First-principles data

formula & system & theory & remark & result \\
\hline
gas-phase reaction CpRh(C4H6) + HBr → Rh(CH2CHCHCH2)Br + C5H6 & - & transition-state theory with Eckart tunneling on PW6B95-D3(BJ)//ωB97X-D3(BJ) & the same calculation in ωB97M-V missed its lab check on rates & log10 of the rate constant in cm³ molecule⁻¹ s⁻¹ (100 °C, high-pressure limit) -24.7; log10 of the rate constant in cm³ molecule⁻¹ s⁻¹ (200 °C, high-pressure limit) -22.4; log10 of the rate constant in cm³ molecule⁻¹ s⁻¹ (300 °C, high-pressure limit) -20.9; log10 of the rate constant in cm³ molecule⁻¹ s⁻¹ (400 °C, high-pressure limit) -19.8 \\
homogeneous gas-phase protolytic reaction between MoClF3 and HF producing MoF4 and HCl & - & transition-state theory with Eckart tunneling on CCSD(T)//ωB97X-D3(BJ) & the same calculation in ωB97M-V missed its lab check on rates; its basis overbinds saddles with such heavy atoms, so the barrier is probably too low & log10 of the rate constant in cm³ molecule⁻¹ s⁻¹ (100 °C, high-pressure limit) -18.7; log10 of the rate constant in cm³ molecule⁻¹ s⁻¹ (200 °C, high-pressure limit) -17.5; log10 of the rate constant in cm³ molecule⁻¹ s⁻¹ (300 °C, high-pressure limit) -16.7; log10 of the rate constant in cm³ molecule⁻¹ s⁻¹ (400 °C, high-pressure limit) -16.1 \\
gas-phase protolysis Cu(iPr-amd) + HN(CH3)2 → Cu(N(CH3)2) + HiPr-amd & HiPr-amd: N,N'-diisopropylacetamidine, iPr-amd: N,N'-diisopropylacetamidinate & transition-state theory with Eckart tunneling on ωB97M-V//ωB97X-D3(BJ) & this method missed its lab check on rates; in ωB97M-V at 300 °C it's limited by the products' separation, so only an upper bound; overstated, as the saddle lies below the reactants; the pair may be trapped as a complex & log10 of the rate constant in cm³ molecule⁻¹ s⁻¹ (100 °C, high-pressure limit) -19.9; log10 of the rate constant in cm³ molecule⁻¹ s⁻¹ (200 °C, high-pressure limit) -17.4; log10 of the rate constant in cm³ molecule⁻¹ s⁻¹ (300 °C, high-pressure limit) -15.8; log10 of the rate constant in cm³ molecule⁻¹ s⁻¹ (400 °C, high-pressure limit) -14.6 \\
homogeneous gas-phase protolytic reaction between Al(C2H5)2Cl and HCl producing Al(C2H5)Cl2 and C2H6 & - & transition-state theory with Eckart tunneling on ωB97M-V//ωB97X-D3(BJ) & this method missed its lab check on rates & log10 of the rate constant in cm³ molecule⁻¹ s⁻¹ (100 °C, high-pressure limit) -14.1; log10 of the rate constant in cm³ molecule⁻¹ s⁻¹ (200 °C, high-pressure limit) -13.9; log10 of the rate constant in cm³ molecule⁻¹ s⁻¹ (300 °C, high-pressure limit) -13.7; log10 of the rate constant in cm³ molecule⁻¹ s⁻¹ (400 °C, high-pressure limit) -13.6 \\
homogeneous gas-phase protolytic reaction between WOF4 and CH3SH producing WO(CH3S)F3 and HF & - & transition-state theory with Eckart tunneling on ωB97M-V//ωB97X-D3(BJ) & this method missed its lab check on rates & log10 of the rate constant in cm³ molecule⁻¹ s⁻¹ (100 °C, high-pressure limit) -20.5; log10 of the rate constant in cm³ molecule⁻¹ s⁻¹ (200 °C, high-pressure limit) -19.1; log10 of the rate constant in cm³ molecule⁻¹ s⁻¹ (300 °C, high-pressure limit) -18.2; log10 of the rate constant in cm³ molecule⁻¹ s⁻¹ (400 °C, high-pressure limit) -17.5 \\
homogeneous gas-phase protolytic reaction between W(NH2)2F4 and NH3 producing W(NH2)3F3 and HF & - & transition-state theory with Eckart tunneling on PBE0-D3(BJ)//ωB97X-D3(BJ) & the same calculation in ωB97M-V missed its lab check on rates & log10 of the rate constant in cm³ molecule⁻¹ s⁻¹ (100 °C, high-pressure limit) -24.4; log10 of the rate constant in cm³ molecule⁻¹ s⁻¹ (200 °C, high-pressure limit) -22.3; log10 of the rate constant in cm³ molecule⁻¹ s⁻¹ (300 °C, high-pressure limit) -20.9; log10 of the rate constant in cm³ molecule⁻¹ s⁻¹ (400 °C, high-pressure limit) -19.9 \\
abstraction reaction RhH(CO)4 + O → Rh(CO)4 + OH in the gas phase & - & transition-state theory with Eckart tunneling on PW6B95-D3(BJ)//ωB97X-D3(BJ) & not checked against measurements; a lower saddle may exist; overstated, as the saddle lies below the reactants & log10 of the rate constant in cm³ molecule⁻¹ s⁻¹ (100 °C, high-pressure limit) -10.2; log10 of the rate constant in cm³ molecule⁻¹ s⁻¹ (200 °C, high-pressure limit) -10.4; log10 of the rate constant in cm³ molecule⁻¹ s⁻¹ (300 °C, high-pressure limit) -10.5; log10 of the rate constant in cm³ molecule⁻¹ s⁻¹ (400 °C, high-pressure limit) -10.5 \\
gas-phase reaction Hf(MeCp)2(CH3)2 + SiH(NH2)3 → HfH(MeCp)(CH3)2 + Si(NH2)3(cyclo[C(CH3)CHCHCHCH]) & second reactant: a molecular model of a hydride on nitride; surface modeled: silicon nitride & transition-state theory with Eckart tunneling on PBE0-D3(BJ)//ωB97X-D3(BJ) & not checked against measurements; another of the model's groups binds in the highest saddle, which may lie too low & log10 of the rate constant in cm³ molecule⁻¹ s⁻¹ (100 °C, high-pressure limit) -38.3; log10 of the rate constant in cm³ molecule⁻¹ s⁻¹ (200 °C, high-pressure limit) -33.8; log10 of the rate constant in cm³ molecule⁻¹ s⁻¹ (300 °C, high-pressure limit) -30.9; log10 of the rate constant in cm³ molecule⁻¹ s⁻¹ (400 °C, high-pressure limit) -28.8 \\
homogeneous gas-phase protolytic reaction between IrF6 and PH3 producing Ir(PH2)F5 and HF & - & transition-state theory with Eckart tunneling on ωB97M-V//ωB97X-D3(BJ) & this method missed its lab check on rates; needs a change of spin, so may be far slower; a path in another spin may be far faster; strong spin-orbit coupling is left out & log10 of the rate constant in cm³ molecule⁻¹ s⁻¹ (100 °C, quartet path, high-pressure limit) -12.4; log10 of the rate constant in cm³ molecule⁻¹ s⁻¹ (200 °C, quartet path, high-pressure limit) -12.0; log10 of the rate constant in cm³ molecule⁻¹ s⁻¹ (300 °C, quartet path, high-pressure limit) -11.7; log10 of the rate constant in cm³ molecule⁻¹ s⁻¹ (400 °C, quartet path, high-pressure limit) -11.5 \\
gas-phase protolytic ligand exchange between Al(CH3)2Cl and CH3CH(CH3)OH forming Al(CH3CH(CH3)O)(CH3)Cl and CH4 & - & transition-state theory with Eckart tunneling on PW6B95-D3(BJ)//ωB97X-D3(BJ) & the same calculation in ωB97M-V missed its lab check on rates; overstated, as the saddle lies below the reactants & log10 of the rate constant in cm³ molecule⁻¹ s⁻¹ (100 °C, high-pressure limit) -12.5; log10 of the rate constant in cm³ molecule⁻¹ s⁻¹ (200 °C, high-pressure limit) -13.2; log10 of the rate constant in cm³ molecule⁻¹ s⁻¹ (300 °C, high-pressure limit) -13.6; log10 of the rate constant in cm³ molecule⁻¹ s⁻¹ (400 °C, high-pressure limit) -13.9 \\
homogeneous gas-phase protolytic reaction between SnCl4 and CH3CH2OH producing Sn(CH3CH2O)Cl3 and HCl & - & transition-state theory with Eckart tunneling on PBE0-D3(BJ)//ωB97X-D3(BJ) & the same calculation in ωB97M-V missed its lab check on rates & log10 of the rate constant in cm³ molecule⁻¹ s⁻¹ (100 °C, high-pressure limit) -20.0; log10 of the rate constant in cm³ molecule⁻¹ s⁻¹ (200 °C, high-pressure limit) -18.8; log10 of the rate constant in cm³ molecule⁻¹ s⁻¹ (300 °C, high-pressure limit) -18.0; log10 of the rate constant in cm³ molecule⁻¹ s⁻¹ (400 °C, high-pressure limit) -17.5 \\
the gas-phase ligand exchange GeH2(CH2CH3)2 + Zn(C2H5)2 → GeH(CH2CH3)3 + ZnH(C2H5) & - & transition-state theory with Eckart tunneling on ωB97M-V//ωB97X-D3(BJ) & not checked against measurements & log10 of the rate constant in cm³ molecule⁻¹ s⁻¹ (100 °C, high-pressure limit) -34.8; log10 of the rate constant in cm³ molecule⁻¹ s⁻¹ (200 °C, high-pressure limit) -30.9; log10 of the rate constant in cm³ molecule⁻¹ s⁻¹ (300 °C, high-pressure limit) -28.3; log10 of the rate constant in cm³ molecule⁻¹ s⁻¹ (400 °C, high-pressure limit) -26.5 \\
homogeneous gas-phase protolytic reaction between SiH2Cl2 and PH3 producing PH2SiHCl2 and H2 & - & transition-state theory with Eckart tunneling on PBE0-D3(BJ)//ωB97X-D3(BJ) & the same calculation in ωB97M-V missed its lab check on rates & log10 of the rate constant in cm³ molecule⁻¹ s⁻¹ (100 °C, high-pressure limit) -40.7; log10 of the rate constant in cm³ molecule⁻¹ s⁻¹ (200 °C, high-pressure limit) -35.2; log10 of the rate constant in cm³ molecule⁻¹ s⁻¹ (300 °C, high-pressure limit) -31.4; log10 of the rate constant in cm³ molecule⁻¹ s⁻¹ (400 °C, high-pressure limit) -28.6 \\
homogeneous gas-phase protolytic reaction between TaH3(CH3O)2 and H2 producing TaH4(CH3O) and CH3OH & - & transition-state theory with Eckart tunneling on r2SCAN-D4//ωB97X-D3(BJ) & the same calculation in ωB97M-V missed its lab check on rates & log10 of the rate constant in cm³ molecule⁻¹ s⁻¹ (100 °C, high-pressure limit) -36.1; log10 of the rate constant in cm³ molecule⁻¹ s⁻¹ (200 °C, high-pressure limit) -29.8; log10 of the rate constant in cm³ molecule⁻¹ s⁻¹ (300 °C, high-pressure limit) -25.8; log10 of the rate constant in cm³ molecule⁻¹ s⁻¹ (400 °C, high-pressure limit) -23.2 \\
the gas-phase ligand exchange HfH2(CH3O)2 + SiH4 → HfH3(CH3O) + SiH3OCH3 & - & transition-state theory with Eckart tunneling on CCSD(T)//ωB97X-D3(BJ) & not checked against measurements; its basis overbinds saddles with such heavy atoms, so the barrier is probably too low & log10 of the rate constant in cm³ molecule⁻¹ s⁻¹ (100 °C, high-pressure limit) -27.0; log10 of the rate constant in cm³ molecule⁻¹ s⁻¹ (200 °C, high-pressure limit) -23.1; log10 of the rate constant in cm³ molecule⁻¹ s⁻¹ (300 °C, high-pressure limit) -20.7; log10 of the rate constant in cm³ molecule⁻¹ s⁻¹ (400 °C, high-pressure limit) -19.2 \\